In the lab, CaTiO3 (Pnma) shows a band gap of 3.56 eV (perovskite).
Task: estimate the CAM-B3LYP result for orthorhombic calcium titanium oxide.
Answer: calculated largest spacing between adjacent energy levels near the Fermi level 6.950 eV and calculated HOMO-LUMO gap 6.950 eV

Q: What does PBEsol give for intermetallic Zr2Nb2Pd (I4/mmm)?
A: The bulk modulus B_0 is 152 GPa.

Q: What does MVS give for a bismuth-for-selenium substitution (Bi_Se) (site 2 of 4) in Zn7S3Se4 (R3m) (1 in 12)?
A: The max. atomic spin moment m_s is 0.361 μ_B.

Q: What does HSE06 give for a neutral indium monovacancy (V_In) (4-fold site) in magnesium indium selenide MgIn5Se8 (I-4m2) (28-atom cell)?
A: The D(E) averaged from about 0.4 eV below to about 0.4 eV above E_F is 0.465 states/eV per atom.

Task: estimate the HSE03 result for the (11-20) facet of intermetallic RuNiCu2 (R3m) (5.1 Å film) (remark: doubtful: it includes the strain energy of another functional's geometry).
Answer: specific surface energy 2.08 J/m^2

Q: What does EAM (force field) give for the (001) facet of intermetallic PtAg2 (P2/m) (12.3 Å film)?
A: The specific surface energy is 1.59 J/m^2.

Q: What does PBEsol+DMFT give for intermetallic MnFe5PdNi3 (P4mm)?
A: The largest long-lived d-shell local moment in the paramagnetic state is 3.147 μ_B and the max. instantaneous d moment is 3.429 μ_B.

Q: What does rMS-RPBEl give for the (110) surface of TaMn2Ge (Fm-3m) (10.4 Å film)?
A: The D(E) averaged from about 0.2 eV below to about 0.2 eV above E_F is 0.627 states/eV per atom, the electron spin polarization in an energy window around E_F is -7.52 % and the max. atomic spin moment m_s is 3.430 μ_B.

Task: estimate the HISS result for intermetallic Pd2Ni (Immm).
Answer: D(E) averaged from about 0.2 eV below to about 0.2 eV above E_F 0.378 states/eV per atom, electron spin polarization in an energy window around E_F -50.59 % and max. atomic spin moment m_s 1.481 μ_B

Task: estimate the PBEsol result for the (11-20) facet of In4P2AsSb (P3m1) (8.6 Å film).
Answer: specific surface energy 0.44 J/m^2

Task: estimate the LDA result for the calcium indium sulfide Ca2In2S5 (P-3m1) (remark: doubtful: it includes the strain energy of another functional's geometry).
Answer: ΔE_f -1.43 eV per atom

Task: estimate the PBEsol result for Hg2CdZn2Se2Te3 (Cm).
Answer: mixing energy relative to Cd3Hg2Se2Te3 and Zn3Hg2Se2Te3 in the Cm structure 1.934 meV per atom